Simulation summary

HSE06 hybrid DFT predicts that PtAl5 (space group No. 12) has a near-Fermi-level density of states (DOS, window half-width ≈ 0.2 eV) of 0.287 states/eV per atom. OFR2 predicts that NbVN2 (space group Imm2) (+2.4% uniaxial strain along [001], other dimensions held) has a near-Fermi-level density of states (DOS, window half-width ≈ 0.2 eV) of 0.135 states/eV per atom. rev-vdW-DF2 predicts that MoPtAl2 (space group No. 123) has a near-Fermi-level density of states (DOS, window half-width ≈ 0.2 eV) of 0.657 states/eV per atom and a mean Fermi velocity ⟨vF⟩ of 3.752 10⁵ m/s. DFT (PBEsol) predicts that Au2AgBi3In2 (space group C222) has a near-Fermi-level density of states (DOS, window half-width ≈ 0.2 eV) of 0.381 states/eV per atom. r2SCAN+D3(BJ) predicts that TiSe2 (space group P63mc) (+1.6% biaxial strain in the (0001) plane, other dimensions held) has a near-Fermi-level density of states (DOS, window half-width ≈ 0.2 eV) of 0.247 states/eV per atom, an E_strained − E_unstrained of 5.215 meV per atom and a half-trace of the in-plane stress tensor (compression negative) of 2.220 GPa. r2SCAN+SOC predicts that W5Ru3 (space group P-4m2) (remark: doubtful) has a near-Fermi-level density of states (DOS, window half-width ≈ 0.2 eV) of 0.878 states/eV per atom. HSE06 hybrid DFT gives GaSi5 (space group No. 187) (keeping the GaAl5 lattice) a near-Fermi-level density of states (DOS, window half-width ≈ 0.2 eV) of 0.382 states/eV per atom. DFT (PBEsol) predicts that L12 TaCo3 (space group Pm-3m) (+0.8% biaxial strain in the (111) plane) has a near-Fermi-level density of states (DOS, window half-width ≈ 0.2 eV) of 0.995 states/eV per atom, a mean Fermi velocity ⟨vF⟩ of 2.507 10⁵ m/s, an E_strained − E_unstrained of 2.727 meV per atom and a half-trace of the in-plane stress tensor (compression negative) of 4.572 GPa.